Computed values

formula; symmetry; case; functional; remark; result; experiment
ordered GaTe0.5Se0.5; #164; pressure: 2 GPa; HSE06+D3; -; relative volume change -7.140 %; -
PdCrSe4; #10; spins antiparallel between neighbouring (100) planes; rev-vdW-DF2; -; magnetization M 0.00 Bohr magnetons per atom; -
NaLi2IrH6; P-3m1; -; HSE; -; calculated band gap 4.49 eV; -
BAl2Sb2As; #156; -; WC; -; average volume per atom 23.7 Å^3/atom; -
Sr3V2Se7; #139; -; HSE; -; largest local magnetic moment (spin contribution) 1.717 μ_B; -
CoSc2O; #166; -; r²SCAN; -; "density of states within about 0.2 eV of the Fermi energy 0.697 states/eV per atom; mean carrier speed at the Fermi energy 2.972 10⁵ m/s; Hill-averaged shear modulus GH 62.95 GPa; modulus of elasticity (Hill average) 163.9 GPa; C11 229.4 GPa; C12 91.19 GPa"; -
MgSnO2; #59; -; PBEsol+D3; doubtful: it includes the strain energy of another functional's geometry; enthalpy of formation -1.81 eV atom⁻¹; -
Ca2Ir2Al7Cd; #10; -; r²SCAN; -; enthalpy of formation -0.55 eV atom⁻¹; -
Cd2Be3Te5; #119; -; HSE12s; -; calculated band gap 2.52 eV; -
Ir4Rh4Zn4Al3Ge; #111; -; r2SCAN+SOC; -; calculated band gap 0.00 eV; -
CuGa2PS2; #119; ε_[001] = +1.5%, uniaxial; revTPSS; -; me* 0.14 m₀; -
ordered Mg1.75Cd0.25Si; #215; sheared by +2.25% between the [110] and [001] axes; r²SCAN; -; "average nearest-neighbor distance 2.716 Å; shortest Si–neighbor distance in the first coordination shell 2.696 Å; maximum first-shell bond length around silicon 2.793 Å"; -
Sc2CoAs; Amm2; -1.2% biaxial strain in the (010) plane; HSE; -; "elastic strain energy 3.908 meV per atom; average of the two in-plane principal stresses (tension taken as positive) -3.035 GPa"; -
CaMg2P2; #139; -; HSE; -; "calculated Eg (direct) 1.857 eV; hole effective mass mh* harmonically averaged over directions 0.423 m₀"; -
AlBiSe; #62; lattice parameters set to AlBiTe values; r²SCAN; doubtful; optical extinction coefficient at a wavelength of 589 nm 0.603; -
ordered CdS0.75Se0.25; #25; -; HSE; -; calculated Eg (direct) 1.752 eV; -
CuAu-type LiBi; -; -; r²SCAN; -; "lattice constant a 3.344 Å; ρ_calc 7.584 g cm⁻³; average nearest-neighbor distance 3.172 Å; minimum distance from Bi to any other atom 3.172 Å"; a = 3.368, c = 4.256 Å (CuAu (L1_0) type, room-temperature modification, 2-atom tetragonal cell), density 7.43 g/cm³ (tetragonal, X-ray)
Fe2Pt3Ni2; Cm; -1% biaxial strain in the (010) plane; rMS-RPBEl; -; magnetization M 1.19 Bohr magnetons per atom; -
Na2MoF6; #162; -0.75% biaxial strain parallel to (10-10); GGA-PBEsol; -; average volume per atom 13.5 Å^3/atom; -
Ca3PbSe4; #74; -; PET-OMat-S (machine-learned potential); -; average volume per atom 27.5 Å^3/atom; -
Ta2O5 (ditantalum pentoxide); #12; ε_[001] = +2.4%, uniaxial; mBJ; -; me* 0.90 m₀; -
Fe13Co2; C2/m; -; HSE; -; "density of states within about 0.4 eV of the Fermi energy 0.435 states/eV per atom; spin polarisation near the Fermi level -52.44 %; largest local magnetic moment (spin contribution) 3.088 μ_B"; -
CaSr2PdO5; #71; -; GGA-PBEsol; -; calculated band gap 0.00 eV; -
Mg2PtPd3; #65; +1.5% biaxial strain parallel to (001); r2SCAN+SOC; -; "density of states within about 0.2 eV of the Fermi energy 0.411 states/eV per atom; elastic strain energy 2.155 meV per atom; average of the two in-plane principal stresses (tension taken as positive) 1.450 GPa"; -
CrPd2Ag; #123; pressure: 4 GPa; GGA-PBEsol; -; "density of states within about 0.2 eV of the Fermi energy 0.796 states/eV per atom; mean carrier speed at the Fermi energy 3.097 10⁵ m/s; spin polarisation near the Fermi level 74.40 %; largest local magnetic moment (spin contribution) 3.145 μ_B; orbital magnetic moment of the most magnetic element 0.007 μ_B"; -
NaBaHgBi; #216; +0.5% biaxial strain parallel to (111); LMBJ; doubtful; hole effective mass mh* harmonically averaged over directions 0.699 m₀; -
Hf8NiPd; #123; ε_[110] = +2%, uniaxial; r²SCAN; -; average volume per atom 20.1 Å^3/atom; -
Fe3Pd8; #12; -; EAM (force field); -; average volume per atom 13.9 Å^3/atom; -
AuBiS2; #166; -; SevenNet-0 (machine-learned potential); without LO-TO splitting; top zone-centre optical mode 222 1/cm; -
C6H3F5O3Se; #2; -; optPBE-vdW; -; average volume per atom 11.5 Å^3/atom; -
Sr2RuFeO6; #12; -; OFR2; doubtful: it includes the strain energy of another functional's geometry; enthalpy of formation -2.03 eV atom⁻¹; -
Nb3Al2Mo4; #164; -; LDA (VWN); -; density of states within about 0.2 eV of the Fermi energy 0.666 states/eV per atom; -